Relaxed structures from a DFT study of these cases:
- a regular Si-Si bond with added 2 H near the interface of Si4O5N2 on Si(001)
- a regular Si-Si bond near the interface of Si4O5N2 on Si(001)

They can include metastable forms and reference structures, such as a clean host or a free molecule. Learned potentials proposed many of the starting structures, and made any amorphous part.

A periodic cell (H8N22O54Si154), relaxed in r2SCAN:
238
Lattice="11.5491 0 0 0 11.5491 0 -0.5436 -0.5228 28.8671" pbc="T T T"
O 10.862 7.267 0.111
O 7.881 3.508 0.279
O 0.438 11.32 0.281
O 3.33 11.319 0.333
Si 10.343 11.388 0.507
O 5.057 6.041 0.599
Si 4.979 11.255 0.62
Si 5.386 3.336 0.672
Si 2.134 3.618 0.722
Si 9.413 3.72 0.727
Si 4.543 7.581 0.66
Si 9.435 7.403 0.977
Si 2.25 7.625 1.029
Si 1.873 11.348 1.119
O 5.568 8.073 1.823
Si 9.73 1.713 1.918
Si 9.567 9.542 1.944
Si 5.557 1.513 2.046
Si 5.508 5.225 2.022
Si 1.814 5.573 2.086
Si 1.912 1.821 2.242
Si 9.458 5.503 2.256
Si 5.565 9.664 2.29
Si 1.834 9.444 2.412
Si 7.651 1.711 3.24
Si 7.439 5.596 3.401
Si 7.646 9.643 3.392
Si 11.467 1.818 3.493
Si 3.705 5.554 3.521
Si 11.438 5.578 3.491
Si 11.347 9.447 3.524
Si 3.797 1.738 3.596
Si 3.725 9.56 3.747
Si 7.532 3.638 4.721
Si 7.53 7.598 4.702
Si 7.616 -0.065 4.811
Si 11.423 11.415 4.831
Si 3.738 3.676 4.92
Si 11.425 3.697 4.89
Si 3.738 7.511 4.886
Si 11.394 7.513 4.853
Si 3.697 -0.089 5.034
Si 9.43 7.532 6.15
Si 9.506 -0.106 6.198
Si 5.685 3.667 6.215
Si 9.442 3.697 6.166
Si 1.78 7.536 6.208
Si 5.679 7.552 6.193
Si 5.699 11.422 6.223
Si 1.791 3.679 6.255
Si 1.735 11.421 6.27
Si 9.445 5.626 7.547
Si 9.468 9.481 7.518
Si 1.757 1.773 7.622
Si 5.655 1.763 7.596
Si 9.477 1.792 7.576
Si 1.781 5.627 7.592
Si 5.679 5.621 7.557
Si 1.761 9.471 7.557
Si 5.65 9.48 7.558
Si 3.71 1.751 8.929
Si -0.168 5.631 8.93
Si 3.731 5.632 8.927
Si -0.161 9.488 8.903
Si 3.69 9.491 8.891
Si 7.565 9.491 8.92
Si -0.159 1.778 8.96
Si 7.56 1.759 8.95
Si 7.56 5.629 8.957
Si -0.155 -0.161 10.315
Si 3.684 -0.167 10.293
Si 7.544 -0.158 10.328
Si -0.155 3.695 10.296
Si 3.707 3.676 10.267
Si 7.54 3.681 10.283
Si -0.152 7.589 10.274
Si 3.689 7.593 10.269
Si 7.553 7.583 10.288
Si 9.456 3.644 11.62
Si 1.789 3.66 11.637
Si 5.616 3.685 11.637
Si 9.484 7.61 11.634
Si 5.606 7.661 11.623
Si 1.781 -0.168 11.69
Si 5.584 -0.157 11.671
Si 9.476 -0.152 11.688
Si 1.766 7.562 11.659
Si 9.495 5.615 12.843
Si 5.551 5.694 12.856
Si 5.574 1.76 13.025
Si 1.765 5.588 12.964
Si 1.756 1.759 13.063
Si 9.455 1.763 13.061
Si 1.814 9.467 13.084
Si 5.628 9.528 13.12
Si 9.461 9.499 13.081
Si 7.53 5.774 14.045
Si -0.204 5.438 14.253
Si 3.7 5.675 14.31
Si -0.175 1.714 14.446
Si 7.489 1.725 14.386
Si 3.68 1.817 14.442
Si -0.142 9.425 14.406
Si 3.72 9.467 14.532
Si 7.565 9.634 14.521
Si 7.329 3.858 15.287
Si -0.124 7.365 15.528
Si 7.529 7.554 15.585
Si -0.185 -0.229 15.817
Si 3.734 -0.093 15.825
Si -0.264 3.615 15.845
Si 3.609 3.812 15.752
Si 3.729 7.479 15.87
Si 7.618 -0.006 16.07
Si 9.059 3.856 16.755
Si 5.62 4.451 16.797
Si 9.481 7.086 16.768
Si 5.771 6.806 16.934
Si 1.681 6.881 16.93
Si 1.744 0.182 17.033
H 1.731 1.681 17.046
Si 1.701 4.374 17.076
Si 5.57 -0.029 17.327
N 9.27 5.431 17.402
Si 9.674 -0.03 17.484
O 8.291 2.768 17.797
O 1.361 7.853 18.224
O 5.343 10.119 18.216
O 6.029 3.966 18.348
N 9.756 7.634 18.409
O 10.225 1.124 18.548
N 5.636 1.353 18.452
O 6.255 6.992 18.494
O 9.469 10.236 18.458
Si 6.886 2.612 18.623
O 1.979 3.711 18.562
Si 9.672 6.006 18.94
Si 1.826 -0.049 19.369
O 11.105 5.435 19.443
Si 9.367 8.936 19.414
N 3.542 -0.097 19.628
O 3.396 8.672 19.571
Si 4.408 9.945 19.559
Si 1.786 8.377 19.687
Si 4.521 1.327 19.816
Si 7.105 7.074 19.874
N 1.025 1.49 19.963
Si 1.902 3.041 20.043
N 7.776 8.675 20
Si 10.848 1.324 20.055
O 7.377 2.344 20.133
N 8.443 5.924 20.104
N 1.162 9.992 20.05
N 3.459 2.526 20.597
O 1.325 7.102 20.67
O 7.537 -0.282 20.788
Si 0.408 5.704 20.805
O 10.348 9.019 20.757
O 5.395 9.714 20.817
O 10.585 -0.009 20.924
O 10.13 2.501 20.919
H 6.106 6.85 20.919
O 1.289 4.298 20.976
Si 7.002 9.761 21.058
Si 7.027 1.196 21.249
Si -0.127 10.184 21.178
N 5.347 1.164 21.372
Si 8.962 5.655 21.713
N 10.696 5.886 21.996
H 2.881 0.508 22.096
Si 3.851 1.606 22.098
O 8.587 4.164 22.218
Si 9.228 2.685 22.281
O 7.981 1.651 22.471
O 8.053 6.72 22.531
O 7.313 9.301 22.591
O 0.518 10.335 22.667
O 5.596 7.493 23.338
Si 7.193 7.848 23.302
O 10.138 2.483 23.594
O 3.892 2.028 23.678
H 1.129 4.71 23.713
Si 10.895 6.2 23.676
O 10.74 7.786 24.015
H 7.039 4.401 24.248
Si 0.968 10.867 24.156
N 0.787 5.49 24.261
O 3.168 8.134 24.321
O 2.48 -0.107 24.368
O 9.595 5.566 24.428
O 0.016 0.545 24.583
Si 4.654 7.558 24.654
Si 3.546 0.987 24.925
Si 10.464 1.661 24.947
N 7.804 7.784 24.902
N 6.997 5.067 25.004
N 0.827 9.477 25.138
O 4.511 6.081 25.333
Si 8.315 6.11 25.265
Si 10.848 8.756 25.319
O 4.882 0.227 25.413
O 9.755 9.929 25.439
Si 2.143 8.491 25.546
O 9.187 0.926 25.616
N 5.336 8.641 25.803
Si 1.254 5.538 25.915
O 11.034 2.731 26.006
Si 7.02 8.834 26.033
N 7.254 10.545 26.041
Si 5.652 5.147 26.061
O 2.969 1.859 26.181
O 1.752 7.051 26.197
O 2.356 4.408 26.269
Si 8.873 11.023 26.265
N 5 3.678 26.618
Si 5.911 -0.084 26.655
O 10.815 7.872 26.665
O 2.905 9.351 26.674
Si 3.376 3.292 26.835
H 7.378 3.51 26.899
N 8.792 6.123 26.899
N -0.067 5.223 26.99
Si 4.416 9.102 27.161
O 6.459 1.268 27.293
Si -0.476 3.591 27.366
O 6.226 5.97 27.373
Si 10.38 6.479 27.378
O 7.387 8.337 27.547
Si 6.341 2.868 27.723
Si 7.551 6.744 27.917
N 5.077 10.523 27.872
O 9.231 11.013 27.856
O 9.727 3.536 28.243
O 4.361 7.882 28.207
O 0.626 2.858 28.306
H 1.161 7.311 28.544
N 3.17 3.281 28.686
H 3.384 4.292 28.819

A periodic cell (H8N22O54Si154, charge +2), relaxed in r2SCAN:
238
Lattice="11.5491 0 0 0 11.5491 0 -0.5436 -0.5228 28.8671" pbc="T T T"
O 10.888 7.269 0.147
O 3.107 11.185 0.068
O 0.313 11.41 0.286
Si 4.739 11.438 0.251
Si 4.928 2.226 0.391
Si 10.221 11.402 0.484
Si 9.226 3.784 0.586
Si 4.63 7.527 0.637
Si 2.175 3.562 0.717
O 5.262 6.008 0.882
Si 9.449 7.456 0.99
Si 2.318 7.595 1.008
Si 1.778 11.326 1.045
O 5.611 8.372 1.623
Si 9.598 1.801 1.842
Si 9.52 9.595 1.96
Si 1.84 5.562 2.055
Si 1.887 1.803 2.237
Si 9.399 5.525 2.207
Si 5.497 9.938 2.187
H 5.634 3.947 2.419
Si 5.527 5.562 2.448
Si 1.794 9.441 2.355
Si 5.598 2.322 2.565
Si 7.734 1.903 3.419
Si 11.399 1.884 3.43
Si 11.42 5.597 3.434
Si 7.576 9.795 3.364
Si 11.323 9.492 3.51
Si 7.553 5.751 3.592
Si 3.565 5.699 3.672
Si 3.688 9.686 3.676
Si 3.651 1.929 3.761
Si 11.379 -0.066 4.794
Si 11.358 7.552 4.823
Si 7.528 7.793 4.775
Si 7.595 0.028 4.861
Si 7.574 3.796 4.905
Si 11.399 3.751 4.878
Si 3.696 7.692 4.936
Si 3.694 -0.011 5.048
Si 3.646 3.84 5.088
Si 1.698 -0.032 6.247
Si 9.504 -0.031 6.221
Si 1.722 7.639 6.225
Si 9.441 7.64 6.189
Si 5.653 7.65 6.225
Si 5.679 -0.044 6.26
Si 1.695 3.787 6.347
Si 5.652 3.763 6.296
Si 9.491 3.793 6.269
Si 1.728 1.84 7.649
Si 5.636 1.836 7.64
Si 9.482 1.854 7.622
Si 1.735 5.745 7.641
Si 5.654 5.725 7.605
Si 9.446 5.738 7.601
Si 1.72 9.574 7.565
Si 5.634 9.564 7.596
Si 9.473 9.572 7.561
Si -0.169 9.577 8.949
Si 3.659 9.563 8.9
Si 7.558 9.558 8.946
Si -0.167 1.834 9.009
Si 3.685 1.814 8.954
Si 7.553 1.819 8.978
Si 3.7 5.709 8.957
Si 7.547 5.703 8.988
Si 11.363 5.735 8.995
Si 3.668 -0.108 10.313
Si 3.691 3.739 10.285
Si 7.532 3.744 10.301
Si -0.162 3.765 10.323
Si -0.161 7.679 10.325
Si 3.669 7.666 10.289
Si 7.544 7.651 10.315
Si -0.159 -0.093 10.368
Si 7.537 -0.099 10.354
Si 5.605 3.735 11.649
Si 9.447 3.696 11.639
Si 5.593 7.715 11.637
Si 1.782 -0.12 11.723
Si 5.574 -0.113 11.686
Si 9.463 -0.104 11.718
Si 1.782 3.711 11.662
Si 1.762 7.62 11.692
Si 9.47 7.668 11.664
Si 5.542 5.742 12.864
Si 9.487 5.663 12.859
Si 5.57 1.803 13.033
Si 1.766 5.635 12.985
Si 1.759 1.803 13.084
Si 9.45 1.811 13.078
Si 1.818 9.513 13.112
Si 9.453 9.545 13.106
Si 5.623 9.57 13.135
Si 7.52 5.808 14.057
Si -0.207 5.468 14.258
Si 3.704 5.706 14.328
Si 7.485 1.755 14.395
Si -0.143 9.455 14.415
Si -0.175 1.736 14.454
Si 3.686 1.846 14.456
Si 7.56 9.658 14.535
Si 3.724 9.49 14.551
Si 7.325 3.885 15.294
Si -0.121 7.394 15.529
Si 7.522 7.579 15.603
Si -0.183 -0.211 15.824
Si 3.744 -0.073 15.829
Si -0.257 3.636 15.838
Si 3.623 3.834 15.761
Si 3.735 7.501 15.892
Si 7.628 0.011 16.065
Si 9.074 3.866 16.741
Si 5.632 4.455 16.824
Si 9.486 7.101 16.762
Si 1.682 6.889 16.928
Si 1.753 0.193 17.03
Si 5.775 6.808 16.953
H 1.736 1.691 17.059
Si 1.705 4.387 17.064
Si 5.591 -0.038 17.314
N 9.3 5.441 17.384
Si 9.675 -0.033 17.486
O 8.32 2.773 17.787
O 1.349 7.833 18.237
O 5.377 10.109 18.21
N 5.666 1.344 18.433
O 6.059 3.953 18.368
N 9.771 7.634 18.406
O 10.241 1.117 18.545
O 1.98 3.709 18.544
O 6.27 6.971 18.513
O 9.443 10.238 18.466
Si 6.923 2.596 18.618
Si 9.718 6.002 18.919
Si 1.85 -0.064 19.357
O 11.15 5.435 19.431
Si 9.369 8.927 19.411
O 3.412 8.654 19.544
Si 4.428 9.924 19.541
N 3.568 -0.114 19.613
Si 1.806 8.361 19.684
Si 4.552 1.31 19.78
Si 7.143 7.022 19.874
Si 10.877 1.308 20.041
N 1.053 1.475 19.955
Si 1.926 3.026 20.015
N 7.794 8.628 20.023
N 1.187 9.979 20.048
O 7.434 2.272 20.115
N 8.494 5.877 20.088
N 3.491 2.517 20.555
O 1.356 7.089 20.685
O 10.359 9 20.748
O 7.553 -0.353 20.85
Si 0.458 5.679 20.793
O 5.394 9.675 20.815
O 10.606 -0.023 20.912
O 10.168 2.478 20.922
H 6.165 6.773 20.934
O 1.338 4.279 20.968
Si 6.995 9.695 21.075
Si 7.055 1.147 21.243
Si -0.117 10.164 21.15
N 5.371 1.151 21.348
Si 9.023 5.568 21.678
Si 3.87 1.604 22.038
N 10.749 5.795 22.003
H 2.891 0.515 22.071
O 8.62 4.101 22.227
Si 9.262 2.622 22.278
O 8.003 1.605 22.475
O 8.126 6.606 22.537
O 7.258 9.178 22.611
O 0.502 10.291 22.655
O 5.646 7.227 23.31
Si 7.219 7.702 23.264
O 3.903 2.028 23.634
O 10.18 2.401 23.592
H 1.27 4.642 23.691
Si 10.943 6.05 23.688
O 10.782 7.63 24.063
Si 0.983 10.788 24.127
H 7.01 4.416 24.25
O 2.509 -0.192 24.304
N 0.824 5.319 24.296
O 3.19 7.898 24.263
O 9.651 5.416 24.467
O 0.07 0.47 24.632
Si 4.685 7.364 24.594
Si 3.552 0.924 24.812
Si 10.498 1.585 24.942
N 7.834 7.622 24.873
N 0.873 9.371 25.08
N 7.116 4.832 25.169
O 4.938 0.221 25.268
Si 8.395 5.992 25.297
Si 10.899 8.658 25.311
O 4.592 5.893 25.362
O 9.8 9.831 25.417
Si 2.168 8.352 25.467
O 9.21 0.834 25.583
N 5.368 8.484 25.697
H 5.264 2.923 25.8
Si 1.274 5.433 25.945
Si 7.045 8.699 25.95
N 7.283 10.407 25.907
O 11.045 2.65 26.031
O 3.026 1.796 26.094
Si 5.762 5.096 26.151
O 1.769 6.948 26.183
Si 8.891 10.923 26.202
O 2.419 4.352 26.41
Si 5.942 -0.234 26.47
O 2.956 9.221 26.561
N 5.096 3.463 26.66
O 10.863 7.843 26.705
N 8.827 6.09 26.939
Si 3.266 3.125 26.986
N -0.068 5.171 27.001
O 6.607 1.157 27.056
Si 4.449 8.925 27.055
Si -0.511 3.547 27.366
Si 10.421 6.458 27.414
O 6.269 5.82 27.499
O 7.332 8.262 27.498
N 5.054 10.412 27.681
O 9.127 10.935 27.819
Si 6.066 2.411 27.92
Si 7.587 6.709 27.951
O 4.362 7.664 28.062
O 9.643 3.5 28.167
O 0.558 2.883 28.376
H 1.246 7.268 28.514
N 3.135 2.82 28.68
O 7.195 3.237 28.703

A periodic cell (H8N22O54Si154), relaxed in r2SCAN:
238
Lattice="11.5491 0 0 0 11.5491 0 -0.5436 -0.5228 28.8671" pbc="T T T"
Si 4.595 11.451 0.133
O 10.889 7.275 0.171
O 0.231 11.451 0.291
Si 4.946 2.182 0.497
Si 10.149 11.418 0.525
Si 9.23 3.779 0.642
Si 4.67 7.688 0.686
Si 2.202 3.577 0.761
O 5.316 6.19 0.844
Si 9.45 7.467 1.022
Si 2.349 7.638 1.034
Si 1.723 11.367 0.988
O 5.598 8.62 1.613
Si 9.552 1.8 1.911
H 5.644 3.976 1.93
Si 9.492 9.604 1.997
Si 1.861 5.59 2.067
Si 5.449 10.272 2.113
Si 9.378 5.536 2.243
Si 1.9 1.796 2.258
Si 5.546 5.414 2.287
Si 1.796 9.496 2.338
Si 5.637 1.324 2.552
Si 7.516 9.812 3.338
Si 11.405 1.88 3.437
Si 11.428 5.608 3.429
Si 7.681 1.918 3.473
Si 11.329 9.512 3.5
Si 3.648 5.694 3.615
Si 7.482 5.765 3.568
Si 3.7 9.77 3.643
Si 3.713 1.862 3.738
Si 7.532 7.808 4.739
Si 11.374 -0.065 4.814
Si 11.369 7.566 4.814
Si 3.725 7.717 4.848
Si 7.63 0.018 4.875
Si 7.57 3.816 4.884
Si 11.41 3.756 4.873
Si 3.693 3.815 5.004
Si 3.633 -0.005 5.097
Si 9.508 -0.051 6.248
Si 5.674 -0.049 6.239
Si 1.761 7.642 6.179
Si 9.436 7.641 6.168
Si 5.656 7.663 6.191
Si 1.668 -0.052 6.296
Si 1.744 3.772 6.297
Si 5.66 3.763 6.278
Si 9.488 3.798 6.25
Si 1.728 1.849 7.646
Si 5.639 1.832 7.621
Si 9.488 1.859 7.613
Si 1.759 5.736 7.596
Si 5.656 5.73 7.575
Si 9.463 5.738 7.586
Si 1.715 9.543 7.574
Si 5.635 9.564 7.58
Si 9.487 9.55 7.57
Si 3.691 1.813 8.943
Si 3.71 5.709 8.938
Si 3.665 9.556 8.894
Si 7.557 9.551 8.936
Si -0.164 1.844 9.006
Si 7.554 1.819 8.965
Si -0.163 5.732 8.969
Si 7.551 5.704 8.964
Si -0.164 9.549 8.962
Si 3.673 -0.111 10.304
Si 7.542 -0.102 10.342
Si 3.696 3.74 10.273
Si 7.534 3.746 10.286
Si -0.155 3.772 10.317
Si 7.548 7.643 10.305
Si -0.148 7.657 10.331
Si 3.675 7.66 10.283
Si -0.152 -0.097 10.355
Si 5.61 3.734 11.64
Si 9.448 3.699 11.629
Si 5.6 7.706 11.632
Si 1.788 -0.123 11.717
Si 5.579 -0.116 11.677
Si 9.469 -0.108 11.708
Si 1.789 3.71 11.656
Si 1.774 7.612 11.695
Si 9.473 7.656 11.659
Si 5.549 5.737 12.865
Si 9.488 5.658 12.863
Si 5.575 1.801 13.026
Si 1.774 5.629 12.988
Si 1.764 1.801 13.078
Si 9.455 1.809 13.068
Si 1.824 9.51 13.109
Si 9.46 9.539 13.098
Si 5.628 9.566 13.128
Si 7.523 5.801 14.063
Si -0.203 5.467 14.258
Si 3.712 5.701 14.332
Si -0.172 1.735 14.449
Si 7.49 1.754 14.391
Si -0.139 9.452 14.413
Si 3.692 1.843 14.452
Si 3.731 9.487 14.549
Si 7.566 9.652 14.531
Si 7.33 3.88 15.303
Si -0.116 7.392 15.532
Si 7.529 7.575 15.607
Si -0.182 -0.212 15.825
Si 3.748 -0.075 15.828
Si -0.254 3.632 15.837
Si 3.628 3.829 15.765
Si 3.742 7.498 15.896
Si 7.63 0.006 16.063
Si 9.079 3.866 16.747
Si 5.635 4.45 16.832
Si 9.493 7.1 16.769
Si 1.687 6.885 16.93
Si 1.756 0.188 17.03
Si 5.783 6.804 16.958
H 1.74 1.686 17.071
Si 1.708 4.382 17.063
Si 5.593 -0.04 17.314
N 9.311 5.439 17.394
Si 9.676 -0.036 17.489
O 8.325 2.776 17.801
O 1.352 7.823 18.245
O 5.379 10.107 18.213
N 5.669 1.339 18.442
O 6.061 3.947 18.38
N 9.777 7.633 18.416
O 1.977 3.706 18.548
O 6.285 6.965 18.519
O 9.448 10.236 18.477
O 10.239 1.116 18.552
Si 6.926 2.591 18.627
Si 9.727 6 18.929
Si 1.852 -0.069 19.358
O 11.156 5.435 19.448
Si 9.375 8.926 19.422
O 3.414 8.651 19.546
Si 4.43 9.921 19.543
N 3.57 -0.118 19.617
Si 1.807 8.356 19.691
Si 4.553 1.306 19.789
Si 7.154 7.016 19.884
Si 10.876 1.304 20.049
N 1.052 1.469 19.96
Si 1.925 3.022 20.017
N 7.799 8.625 20.034
O 7.437 2.26 20.123
N 8.505 5.871 20.097
N 1.19 9.974 20.052
N 3.488 2.511 20.555
O 1.361 7.085 20.696
Si 0.461 5.675 20.814
O 10.367 8.998 20.759
O 5.394 9.668 20.816
O 7.546 -0.36 20.87
O 10.601 -0.032 20.908
O 10.173 2.469 20.941
H 6.169 6.765 20.935
O 1.342 4.272 20.974
Si 6.994 9.684 21.091
Si -0.11 10.165 21.163
Si 7.053 1.143 21.259
N 5.368 1.157 21.36
Si 9.033 5.564 21.694
Si 3.859 1.606 22.049
N 10.757 5.786 22.025
H 2.901 0.498 22.069
O 8.623 4.094 22.228
Si 9.267 2.617 22.3
O 8.004 1.602 22.486
O 8.132 6.613 22.526
O 7.244 9.16 22.622
O 0.516 10.319 22.656
O 5.65 7.184 23.306
Si 7.215 7.682 23.281
O 3.847 2.066 23.625
O 10.178 2.398 23.616
H 1.204 4.554 23.747
Si 10.941 6.033 23.722
O 10.78 7.612 24.092
Si 0.983 10.797 24.148
O 3.19 7.849 24.236
O 2.499 -0.159 24.323
H 7.01 4.395 24.286
N 0.819 5.29 24.323
O 9.631 5.401 24.467
O 0.055 0.468 24.649
Si 4.687 7.324 24.597
Si 3.543 0.965 24.831
N 7.838 7.612 24.878
Si 10.489 1.585 24.98
N 0.869 9.357 25.058
O 4.963 0.286 25.203
N 7.117 4.819 25.2
Si 8.391 5.982 25.329
Si 10.897 8.653 25.338
O 4.598 5.86 25.368
Si 2.168 8.329 25.436
O 9.801 9.828 25.458
O 9.2 0.826 25.598
N 5.37 8.463 25.669
H 5.275 2.904 25.88
Si 7.037 8.701 25.947
N 7.267 10.412 25.879
Si 1.282 5.413 25.98
O 3.037 1.818 26.125
O 11.028 2.652 26.063
Si 5.761 5.078 26.192
O 1.762 6.939 26.166
Si 8.866 10.92 26.231
Si 5.927 -0.208 26.436
O 2.431 4.345 26.45
O 2.959 9.224 26.49
N 5.101 3.461 26.726
O 10.879 7.838 26.726
N -0.063 5.166 27.028
N 8.838 6.098 26.959
Si 4.444 8.938 27.02
O 6.594 1.165 27.053
Si 3.284 3.127 27.068
Si -0.487 3.539 27.416
Si 10.431 6.456 27.448
O 6.283 5.848 27.499
O 7.342 8.277 27.49
N 5.007 10.446 27.59
O 9.055 10.944 27.846
Si 6.067 2.374 28.003
Si 7.593 6.73 27.975
O 4.341 7.704 28.038
O 9.691 3.494 28.246
O 0.628 2.878 28.367
H 1.264 7.283 28.538
O 7.234 3.228 28.694
N 3.181 2.849 28.76
O 2.4 10.75 28.752

A periodic cell (H8N22O54Si154, charge +1, net moment 1 μB), relaxed in r2SCAN:
238
Lattice="11.5491 0 0 0 11.5491 0 -0.5436 -0.5228 28.8671" pbc="T T T"
O 3.048 11.191 0.013
O 10.886 7.283 0.16
Si 4.68 11.469 0.201
O 0.281 11.417 0.285
Si 4.93 2.225 0.432
Si 10.193 11.41 0.502
Si 9.232 3.792 0.621
Si 4.639 7.606 0.648
Si 2.187 3.582 0.741
O 5.269 6.103 0.815
Si 9.446 7.461 1.009
Si 2.326 7.619 1.029
Si 1.753 11.335 1.031
O 5.619 8.492 1.587
Si 9.585 1.801 1.874
H 5.636 3.952 2.016
Si 9.501 9.603 1.976
Si 1.846 5.577 2.069
Si 5.475 10.068 2.15
Si 1.895 1.798 2.241
Si 9.381 5.535 2.235
Si 5.532 5.414 2.301
Si 1.784 9.462 2.362
Si 5.62 1.676 2.541
Si 11.407 1.879 3.436
Si 11.419 5.601 3.433
Si 7.547 9.818 3.36
Si 7.734 1.908 3.462
Si 11.314 9.498 3.515
Si 3.631 5.678 3.62
Si 7.483 5.766 3.554
Si 3.69 9.706 3.666
Si 3.671 1.856 3.759
Si 7.519 7.795 4.75
Si 11.376 -0.069 4.81
Si 11.358 7.553 4.824
Si 7.619 0.025 4.883
Si 7.566 3.819 4.881
Si 11.406 3.751 4.876
Si 3.71 7.676 4.886
Si 3.681 3.813 5.028
Si 3.654 -0.037 5.088
Si 9.511 -0.046 6.246
Si 1.742 7.629 6.199
Si 9.428 7.639 6.175
Si 5.65 7.651 6.208
Si 1.676 -0.058 6.285
Si 5.674 -0.052 6.256
Si 1.73 3.768 6.311
Si 5.658 3.755 6.282
Si 9.484 3.794 6.252
Si 1.728 1.839 7.646
Si 5.637 1.831 7.632
Si 9.482 1.858 7.618
Si 1.75 5.728 7.613
Si 5.654 5.72 7.587
Si 9.45 5.734 7.59
Si 1.714 9.542 7.576
Si 5.633 9.557 7.591
Si 9.479 9.553 7.57
Si 3.687 1.809 8.949
Si 3.705 5.704 8.946
Si 7.556 9.549 8.944
Si 3.661 9.554 8.9
Si -0.166 1.837 9.006
Si 7.552 1.815 8.973
Si 7.547 5.698 8.975
Si 11.374 5.727 8.976
Si -0.169 9.553 8.961
Si 3.669 -0.113 10.309
Si 7.538 -0.105 10.349
Si 3.693 3.736 10.28
Si 7.531 3.741 10.295
Si -0.159 3.765 10.319
Si 7.545 7.641 10.311
Si -0.155 7.658 10.33
Si 3.672 7.657 10.287
Si -0.157 -0.099 10.36
Si 5.606 3.732 11.646
Si 9.447 3.694 11.634
Si 5.596 7.707 11.636
Si 1.783 -0.124 11.72
Si 5.575 -0.117 11.682
Si 9.466 -0.109 11.713
Si 1.784 3.708 11.659
Si 1.768 7.611 11.695
Si 9.471 7.656 11.663
Si 5.545 5.736 12.866
Si 9.487 5.656 12.863
Si 5.572 1.8 13.03
Si 1.77 5.629 12.988
Si 1.76 1.8 13.081
Si 9.452 1.807 13.074
Si 1.82 9.508 13.11
Si 9.457 9.538 13.102
Si 5.625 9.565 13.132
Si 7.521 5.802 14.062
Si -0.206 5.465 14.26
Si 3.707 5.701 14.332
Si 7.487 1.753 14.393
Si -0.141 9.451 14.415
Si -0.174 1.734 14.453
Si 3.688 1.843 14.454
Si 7.563 9.653 14.533
Si 3.726 9.487 14.551
Si 7.327 3.881 15.301
Si -0.119 7.392 15.532
Si 7.525 7.575 15.605
Si -0.182 -0.213 15.825
Si 3.745 -0.075 15.83
Si -0.256 3.633 15.84
Si 3.624 3.83 15.765
Si 3.738 7.498 15.895
Si 7.628 0.008 16.065
Si 9.076 3.866 16.746
Si 5.632 4.453 16.829
Si 9.489 7.1 16.766
Si 1.684 6.888 16.931
Si 1.754 0.191 17.031
Si 5.778 6.806 16.956
H 1.737 1.689 17.064
Si 1.706 4.384 17.066
Si 5.591 -0.038 17.316
N 9.304 5.44 17.391
Si 9.676 -0.034 17.487
O 8.322 2.775 17.796
O 1.351 7.831 18.242
O 5.376 10.11 18.214
N 5.667 1.343 18.44
O 6.058 3.951 18.376
N 9.774 7.635 18.412
O 10.241 1.119 18.547
O 1.979 3.709 18.549
O 6.277 6.97 18.517
O 9.447 10.239 18.472
Si 6.923 2.595 18.624
Si 9.721 6.003 18.926
Si 1.851 -0.064 19.359
O 11.152 5.437 19.442
Si 9.373 8.928 19.417
O 3.412 8.655 19.549
Si 4.428 9.925 19.545
N 3.568 -0.113 19.619
Si 1.806 8.361 19.689
Si 4.552 1.31 19.788
Si 7.148 7.023 19.88
Si 10.875 1.31 20.044
N 1.052 1.475 19.959
Si 1.925 3.027 20.019
N 7.796 8.63 20.028
O 7.434 2.271 20.121
N 8.499 5.878 20.095
N 1.187 9.979 20.052
N 3.489 2.517 20.559
O 1.358 7.09 20.692
Si 0.459 5.68 20.805
O 10.362 9.002 20.755
O 5.395 9.675 20.818
O 7.55 -0.351 20.858
O 10.6 -0.024 20.907
O 10.169 2.478 20.929
H 6.167 6.774 20.936
O 1.339 4.279 20.974
Si 6.996 9.694 21.083
Si -0.115 10.169 21.157
Si 7.054 1.149 21.252
N 5.37 1.156 21.357
Si 9.027 5.572 21.689
Si 3.867 1.608 22.049
N 10.752 5.797 22.016
H 2.897 0.51 22.076
O 8.621 4.103 22.229
Si 9.264 2.624 22.288
O 8.004 1.608 22.481
O 8.128 6.614 22.535
O 7.256 9.177 22.617
O 0.507 10.318 22.655
O 5.648 7.22 23.309
Si 7.218 7.7 23.274
O 3.88 2.051 23.635
O 10.179 2.406 23.602
H 1.253 4.627 23.72
Si 10.942 6.053 23.706
O 10.775 7.633 24.074
Si 0.979 10.805 24.139
O 2.498 -0.161 24.319
H 7.014 4.413 24.266
N 0.825 5.325 24.314
O 3.189 7.886 24.25
O 9.643 5.418 24.47
O 0.058 0.479 24.646
Si 4.685 7.356 24.596
Si 3.544 0.956 24.831
N 7.835 7.626 24.878
Si 10.49 1.596 24.962
N 0.867 9.375 25.067
N 7.118 4.834 25.183
O 4.941 0.258 25.256
Si 8.394 5.996 25.314
Si 10.894 8.666 25.322
O 4.596 5.886 25.361
O 9.798 9.84 25.435
Si 2.168 8.358 25.451
O 9.201 0.841 25.593
N 5.368 8.485 25.686
H 5.27 2.923 25.842
N 7.273 10.419 25.899
O 11.03 2.666 26.047
Si 1.281 5.444 25.967
Si 7.04 8.709 25.952
O 3.028 1.826 26.114
Si 5.763 5.099 26.168
O 1.77 6.965 26.183
Si 8.878 10.931 26.217
O 2.43 4.37 26.431
Si 5.935 -0.214 26.466
O 2.959 9.257 26.512
N 5.102 3.473 26.694
O 10.868 7.85 26.713
N 8.833 6.101 26.95
Si 3.276 3.146 27.03
N -0.062 5.182 27.018
Si 4.439 8.945 27.037
O 6.602 1.168 27.064
Si -0.495 3.555 27.393
Si 10.426 6.467 27.433
O 6.276 5.849 27.492
O 7.34 8.278 27.497
N 5.04 10.43 27.654
O 9.098 10.947 27.832
Si 6.071 2.407 27.963
Si 7.591 6.728 27.964
O 4.32 7.692 28.036
O 9.677 3.51 28.218
O 0.603 2.884 28.363
H 1.244 7.283 28.535
N 3.162 2.863 28.725
O 7.221 3.244 28.699
